DFT results

According to DFT-PBEsol, the point defect Na_Hg in tetragonal HgCuAgGeTe4 (space group I-4) (1 of 5 replaced) has a calculated energy gap between occupied and unoccupied states of 0.000 eV.
At the CAM-B3LYP level, the neutral point defect V_B (site 1 of 2) in orthorhombic AlCaB3O7 (space group Cmme) (simulation box of 48 atoms) shows a calculated energy gap between occupied and unoccupied states of 4.810 eV, a total spin magnetic moment of the cell of 3 μB and a largest local spin magnetic moment μ_spin of 0.588 μB.
At the DFT-PBEsol level, the point defect Sn_In (site 1 of 5) in orthorhombic GaIn5As4Sb2 (space group Pmm2) (1 of 10 replaced) shows a calculated energy gap between occupied and unoccupied states of 0.000 eV.
According to DD-PBE0, the point defect Ir_Zn in spinel zinc gallate (1 of 4 replaced) has a calculated energy gap between occupied and unoccupied states of 2.568 eV, a total spin magnetic moment of the cell of 3 μB and a largest local spin magnetic moment μ_spin of 1.859 μB.
According to r²SCAN+D3(BJ), the point defect Ge_Al in tetragonal AlGaCu2Te4 (space group I-4) (1 of 4 replaced) has a calculated energy gap between occupied and unoccupied states of 0.000 eV.
At the DFT-PBEsol level, Ga5Al2P3Sb4 (space group Cm) shows a calculated energy gap between occupied and unoccupied states of 0.000 eV.
According to DFT-HSE06, W3MoS6Te2 (space group P-6m2) has a calculated energy gap between occupied and unoccupied states of 0.065 eV.
According to DFT-PBEsol, the neutral point defect V_Ni in monoclinic NiMnAc2O6 (space group C2/m) (simulation box of 40 atoms) has a calculated energy gap between occupied and unoccupied states of 0.000 eV.
At the DFT (LDA) level, orthorhombic Ga2In3N5 (space group Imm2) shows a calculated energy gap between occupied and unoccupied states of 0.134 eV.
At the DFT-HSE06 level, Sn substituting for Sb (site 2 of 2) in Ga6P3AsSb2 (space group P3m1) (1 in 6) shows a calculated energy gap between occupied and unoccupied states of 0.000 eV.
According to RS-DDH, the neutral point defect V_B (site 1 of 2) in monoclinic YBa2B2O6Cl (space group P21/m) (simulation box of 48 atoms) has a calculated energy gap between occupied and unoccupied states of 3.185 eV, a total spin magnetic moment of the cell of 1 μB and a largest local spin magnetic moment μ_spin of 0.344 μB.
According to DFT (LDA), the point defect Pb_Al (site 2 of 2) in monoclinic Al2InB2As5 (space group Cm) (1 of 6 replaced) has a calculated energy gap between occupied and unoccupied states of 0.000 eV.
At the DFT-HSE06 level, the neutral point defect V_As (site 1 of 3) in monoclinic Ga3B3NAs5 (space group P2) (simulation box of 24 atoms) shows a calculated energy gap between occupied and unoccupied states of 0.000 eV.
According to DFT (LDA), the neutral point defect H_i in rhombohedral Zn5Cd2S6Te (space group R3m) (simulation box of 42 atoms) has a calculated energy gap between occupied and unoccupied states of 0.000 eV.
According to DFT-HSE06, monoclinic MnSrF5 (space group C2/c) (remark: not the ground state) has a calculated energy gap between occupied and unoccupied states of 3.139 eV and a largest local spin magnetic moment μ_spin of 3.765 μB.
At the DFT-PBEsol level, the point defect Sn_In (next to 2 As and 2 Sb) in monoclinic Al3In3As4Sb2 (space group Cm) (1 of 9 replaced) shows a calculated energy gap between occupied and unoccupied states of 0.000 eV.
At the vdW-DF-cx level, the point defect Fe_Ge (5-fold site) in tetragonal Ru2Ge3 (space group P-4c2) (1 of 24 replaced) (remark: doubtful: the moment doesn't fit the electron count, so bands are partly filled on this k-mesh) shows a calculated energy gap between occupied and unoccupied states of 0.000 eV.
According to DFT-PBEsol, the neutral point defect V_Cs (5-fold site) in triclinic MnCs3O3 (space group P1) (simulation box of 28 atoms) has a calculated energy gap between occupied and unoccupied states of 0.202 eV.
At the DFT-HSE06 level, the point defect Pb_Bi in orthorhombic BiRh2La5 (space group Fmmm) (1 of 4 replaced) shows a calculated energy gap between occupied and unoccupied states of 0.000 eV.
At the HSE06+D3(BJ) level, the point defect Sn_Bi (site 1 of 4) in triclinic bismuth monobromide (space group P-1) (1 of 16 replaced) shows a calculated energy gap between occupied and unoccupied states of 0.504 eV, a total spin magnetic moment of the cell of 1 μB and a largest local spin magnetic moment μ_spin of 0.250 μB.
According to DFT-PBEsol, the point defect Sb_Se in stannite copper zinc germanium selenide (1 of 16 replaced) has a calculated energy gap between occupied and unoccupied states of 0.000 eV.
At the DFT-PBEsol level, the point defect Co_Sn in Sr2PbO4-type cadmium stannate (1 of 4 replaced) shows a calculated energy gap between occupied and unoccupied states of 0.000 eV.
According to DFT-PBEsol, the neutral point defect V_Te (site 5 of 6) in monoclinic SnGe6STe6 (space group Cm) (simulation box of 42 atoms) has a calculated energy gap between occupied and unoccupied states of 0.000 eV.
According to PBE0-1/3, Bi substituting for Cu in delafossite YCuO2 (space group R-3m) (1 in 13) has a calculated energy gap between occupied and unoccupied states of 2.708 eV, a total spin magnetic moment of the cell of 2 μB and a largest local spin magnetic moment μ_spin of 0.655 μB.
At the BLYP+D3(BJ) level, the point defect Si_P (site 5 of 5) in trigonal In8P5As3 (space group P3m1) (1 of 15 replaced) shows a calculated energy gap between occupied and unoccupied states of 0.000 eV.
At the DFT-HSE06 level, trigonal Ga5In3Sb8 (space group P3m1) shows a calculated energy gap between occupied and unoccupied states of 0.148 eV.
According to DFT-r2SCAN, the neutral point defect V_Cr (next to 8 Al and 6 Cr) in orthorhombic AlCr (space group Pnma) (simulation box of 32 atoms) (remark: doubtful: the moment doesn't fit the electron count, so bands are partly filled on this k-mesh) has a calculated energy gap between occupied and unoccupied states of 0.000 eV.
At the DD-r²SCANH level, the point defect S_Cl in tetragonal CaCs2Cl2I2 (space group I4/mmm) (1 of 10 replaced) shows a calculated energy gap between occupied and unoccupied states of 3.892 eV, a total spin magnetic moment of the cell of 1 μB and a largest local spin magnetic moment μ_spin of 0.516 μB.
At the HSE12s level, a neutral Rb interstitial in Rb3NiF7 (space group P4/mbm) (44-atom cell) shows a calculated energy gap between occupied and unoccupied states of 1.253 eV, a total spin magnetic moment of the cell of 1 μB and a largest local spin magnetic moment μ_spin of 0.857 μB.
According to DFT-HSE06, triclinic Pt7SbS8 (space group P1) (two solute atoms far from each other) has a calculated energy gap between occupied and unoccupied states of 0.000 eV.
According to DFT-HSE06, the point defect Sn_In (next to 2 As and 2 P) in monoclinic In5P2As2Sb (space group Cm) (1 of 15 replaced) has a calculated energy gap between occupied and unoccupied states of 0.000 eV.
At the optB86b-vdW level, the point defect As_Te (site 2 of 8) in triclinic Zn3Hg5Te8 (space group P1) (1 of 16 replaced) shows a calculated energy gap between occupied and unoccupied states of 0.000 eV.